Computed values

MACE-MPA-0 (machine-learned potential) predicts that rhombohedral Cr2GaN (R3m, no. 160) has a modulus of rigidity (Hill average) of 73.68 GPa, a VRH-averaged elastic modulus E of 191.4 GPa, an energy relative to the P63/mmc phase of 2.19 meV/atom, a Hill-averaged Poisson ratio of 0.299, a polycrystalline P-wave velocity of 6.002 km s⁻¹ and a S-wave velocity of the polycrystalline material of 3.213 km s⁻¹. EAM (force field) gives monoclinic Co3PtCu4 (P2/m, no. 10) a modulus of rigidity (Hill average) of 55.61 GPa, a VRH-averaged elastic modulus E of 148.1 GPa, a Hill-averaged Poisson ratio of 0.332, a polycrystalline P-wave velocity of 4.458 km s⁻¹, a S-wave velocity of the polycrystalline material of 2.236 km s⁻¹ and a Debye temperature (elastic) of 329.1 K. SevenNet-0 (machine-learned potential) predicts that cubic Sc3Sn (Pm-3m, no. 221) has a modulus of rigidity (Hill average) of 12.73 GPa, a VRH-averaged elastic modulus E of 35.97 GPa, an elastic stiffness coefficient c11 of 81.36 GPa, an elastic stiffness coefficient c12 of 62.88 GPa, an elastic stiffness coefficient c44 of 15.78 GPa and a Hill-averaged Poisson ratio of 0.413. PET-OMat-S (machine-learned potential) gives monoclinic Al3Te2Se2 (C2/m, no. 12) (on the lattice of Sc3Te2Se2) a modulus of rigidity (Hill average) of 22.74 GPa, a VRH-averaged elastic modulus E of 54.33 GPa, a Hill-averaged Poisson ratio of 0.195, a polycrystalline P-wave velocity of 3.615 km s⁻¹, a S-wave velocity of the polycrystalline material of 2.226 km s⁻¹ and a Debye temperature (elastic) of 248.3 K. PET-OMat-S (machine-learned potential) gives Rb3MnH6 (Fm-3m) a modulus of rigidity (Hill average) of 13.86 GPa, a VRH-averaged elastic modulus E of 34.13 GPa, an elastic stiffness coefficient c11 of 46.75 GPa, an elastic stiffness coefficient c12 of 8.36 GPa, an elastic stiffness coefficient c44 of 11.12 GPa and a Hill-averaged Poisson ratio of 0.231. PET-OMat-S (machine-learned potential) predicts that cubic CrMn2Ni (Fm-3m, no. 225) (remark: doubtful: the cell is unstable against strain in DFT) has a modulus of rigidity (Hill average) of 47.97 GPa, a VRH-averaged elastic modulus E of 128.9 GPa, an elastic stiffness coefficient c11 of 159.2 GPa, an elastic stiffness coefficient c12 of 126.4 GPa, an elastic stiffness coefficient c44 of 94.60 GPa and a Hill-averaged Poisson ratio of 0.344. PET-OMAD-S (machine-learned potential) gives orthorhombic Hf3WN6 (Cmc21, no. 36) a modulus of rigidity (Hill average) of 75.10 GPa, a VRH-averaged elastic modulus E of 199.6 GPa, a Hill-averaged Poisson ratio of 0.329, a polycrystalline P-wave velocity of 5.134 km s⁻¹, a S-wave velocity of the polycrystalline material of 2.593 km s⁻¹ and a Debye temperature (elastic) of 378.6 K. SevenNet-0 (machine-learned potential) gives tetragonal GdAgOSe (P4/nmm, no. 129) a modulus of rigidity (Hill average) of 31.42 GPa, a VRH-averaged elastic modulus E of 83.10 GPa, an elastic stiffness coefficient c11 of 148.8 GPa, an elastic stiffness coefficient c12 of 69.47 GPa, an elastic stiffness coefficient c13 of 53.44 GPa and an elastic stiffness coefficient c33 of 86.52 GPa. r²SCAN+D3(BJ) predicts that BiSF (P3m1) has a modulus of rigidity (Hill average) of 21.28 GPa, a VRH-averaged elastic modulus E of 55.47 GPa, an energy relative to the Pnma phase of 69.04 meV/atom and a Hill-averaged Poisson ratio of 0.303. PET-OMAD-S (machine-learned potential) predicts that Ga8In4AsPSb10 (Cm) has a modulus of rigidity (Hill average) of 23.13 GPa, a VRH-averaged elastic modulus E of 59.55 GPa, a Hill-averaged Poisson ratio of 0.287, a Vickers hardness (empirical model) of 3.493 GPa, a polycrystalline P-wave velocity of 3.742 km s⁻¹ and a S-wave velocity of the polycrystalline material of 2.044 km s⁻¹. r²SCAN+D3(BJ) gives W2SSeTe2 (P3m1) a modulus of rigidity (Hill average) of 37.09 GPa, a VRH-averaged elastic modulus E of 88.81 GPa, an elastic stiffness coefficient c11 of 180.1 GPa, an elastic stiffness coefficient c12 of 33.33 GPa and an elastic stiffness coefficient c13 of 10.93 GPa. MACE-MPA-0 (machine-learned potential) predicts that monoclinic Mg2SeTe (Cm, no. 8) (Cm order) has a modulus of rigidity (Hill average) of 14.50 GPa, a VRH-averaged elastic modulus E of 38.80 GPa, a highest zone-center phonon frequency of the computed cell of 273.9 cm⁻¹, an energy per atom referenced to the P3m1 atomic arrangement of -4.129 meV/atom, a Hill-averaged Poisson ratio of 0.338 and a polycrystalline P-wave velocity of 4.141 km s⁻¹. PET-MAD-S 1.6 (machine-learned potential) gives Zn2CdMg4STe6 (Cm) a modulus of rigidity (Hill average) of 16.66 GPa, a VRH-averaged elastic modulus E of 43.93 GPa, a Hill-averaged Poisson ratio of 0.319, a polycrystalline P-wave velocity of 3.769 km s⁻¹, a S-wave velocity of the polycrystalline material of 1.944 km s⁻¹ and a Debye temperature (elastic) of 207.1 K. GGA-PBEsol predicts that trigonal Yb2O2Te (P-3m1, no. 164) (at 3 GPa) (remark: 4f levels left out) has a modulus of rigidity (Hill average) of 72.38 GPa, a VRH-averaged elastic modulus E of 183.1 GPa, an elastic stiffness coefficient c11 of 212.3 GPa, an elastic stiffness coefficient c12 of 91.68 GPa and an elastic stiffness coefficient c13 of 80.74 GPa. GGA-PBEsol predicts that orthorhombic BeZn3Se2Te2 (Pmm2, no. 25) has a modulus of rigidity (Hill average) of 29.37 GPa, a VRH-averaged elastic modulus E of 75.75 GPa, a Hill-averaged Poisson ratio of 0.289, a polycrystalline P-wave velocity of 4.272 km s⁻¹ and a S-wave velocity of the polycrystalline material of 2.326 km s⁻¹. PET-MAD-S 1.6 (machine-learned potential) predicts that cubic Cs3RhF6 (Fm-3m, no. 225) has a modulus of rigidity (Hill average) of 9.98 GPa, a VRH-averaged elastic modulus E of 27.42 GPa, an energy relative to the C2/m phase of 5.99 meV/atom and a Hill-averaged Poisson ratio of 0.374. PET-OMat-S (machine-learned potential) predicts that B5Al2Sb7 (I-4m2) has a modulus of rigidity (Hill average) of 44.08 GPa, a VRH-averaged elastic modulus E of 111.0 GPa, an elastic stiffness coefficient c11 of 144.4 GPa, an elastic stiffness coefficient c12 of 26.33 GPa, an elastic stiffness coefficient c13 of 54.59 GPa and an elastic stiffness coefficient c33 of 134.1 GPa. PET-OMat-S (machine-learned potential) gives rhombohedral TlCu2InCl6 (R-3, no. 148) a modulus of rigidity (Hill average) of 5.33 GPa, a VRH-averaged elastic modulus E of 14.61 GPa, an elastic stiffness coefficient c11 of 36.65 GPa, an elastic stiffness coefficient c12 of 18.76 GPa, an elastic stiffness coefficient c13 of 13.73 GPa and an elastic stiffness coefficient c33 of 18.16 GPa. SevenNet-l3i5 (machine-learned potential) predicts that tetragonal Co2AgCu (I-4m2, no. 119) has a modulus of rigidity (Hill average) of 48.75 GPa, a VRH-averaged elastic modulus E of 132.1 GPa, a highest zone-center phonon frequency of the computed cell of 298.1 cm⁻¹, an energy per atom referenced to the P4mm atomic arrangement of -5.906 meV/atom, a Hill-averaged Poisson ratio of 0.355 and a polycrystalline P-wave velocity of 4.858 km s⁻¹. MACE-MPA-0 (machine-learned potential) predicts that monoclinic CdZnGeO4 (P2/m, no. 10) has a modulus of rigidity (Hill average) of 51.82 GPa, a VRH-averaged elastic modulus E of 139.8 GPa, a Hill-averaged Poisson ratio of 0.349, a polycrystalline P-wave velocity of 5.793 km s⁻¹, a S-wave velocity of the polycrystalline material of 2.789 km s⁻¹ and a Debye temperature (elastic) of 417.3 K. PET-OMat-S (machine-learned potential) predicts that tetragonal Hf2V2SiGe (I4mm, no. 107) has a modulus of rigidity (Hill average) of 77.29 GPa, a VRH-averaged elastic modulus E of 199.3 GPa, an elastic stiffness coefficient c11 of 205.1 GPa, an elastic stiffness coefficient c12 of 162.2 GPa, an elastic stiffness coefficient c13 of 95.70 GPa and an elastic stiffness coefficient c33 of 305.3 GPa. GGA-PBEsol predicts that tetragonal Mo2Al3 (I4/mmm, no. 139) has a modulus of rigidity (Hill average) of 64.63 GPa, a VRH-averaged elastic modulus E of 170.0 GPa, an elastic stiffness coefficient c11 of 182.4 GPa, an elastic stiffness coefficient c12 of 150.6 GPa, an elastic stiffness coefficient c13 of 113.6 GPa and an elastic stiffness coefficient c33 of 263.5 GPa. SevenNet-0 (machine-learned potential) gives tetragonal MoCo2Pt (P4/mmm, no. 123) a modulus of rigidity (Hill average) of 60.48 GPa, a VRH-averaged elastic modulus E of 167.1 GPa, an elastic stiffness coefficient c11 of 301.2 GPa, an elastic stiffness coefficient c12 of 221.1 GPa, an elastic stiffness coefficient c13 of 191.5 GPa and an elastic stiffness coefficient c33 of 305.2 GPa. PET-OMat-S (machine-learned potential) gives UMo6S8 (R-3) a modulus of rigidity (Hill average) of 55.71 GPa, a VRH-averaged elastic modulus E of 138.3 GPa, an elastic stiffness coefficient c11 of 138.1 GPa, an elastic stiffness coefficient c12 of 39.55 GPa, an elastic stiffness coefficient c13 of 61.81 GPa and an elastic stiffness coefficient c33 of 232.7 GPa.